compound, space group, case, method, remark, result
Au3CuI4, P-43m, -, PBEsol, -, heat of formation -0.09 eV/atom
MgZn4Te5, I-4, -, PBEsol, -, "lowest Γ-point phonon frequency excluding acoustic modes (imaginary reported as negative) 57.84 cm^-1; orientationally averaged electronic relative permittivity εr,∞ 8.225; isotropically averaged refractive index n(λ → ∞) 2.868; birefringence (ne − no) -0.002"
Ag8AuCu3, C2/m, -, r2SCAN+D3(BJ)+SOC, -, theoretical band gap 0.00 eV
Al2ZrZn3Ir6, Immm, -, BLYP, -, atomic volume 15.1 Å³ per atom
H2Ba2SOI2, Cm, -, vdW-DF2, -, theoretical band gap 3.37 eV
MoN, P6_3/mmc, -1.2% (10-10) biaxial strain, HSE06, without LO-TO splitting, highest optical phonon frequency at Γ 658 cm^-1
Cd2Pb4Se3S3, C2, -, r2SCAN, doubtful, effective mass of electrons 0.19 m0
PdCoSi4, R-3m, -, PET-OMat-S (machine-learned potential), without LO-TO splitting, highest optical phonon frequency at Γ 360 cm^-1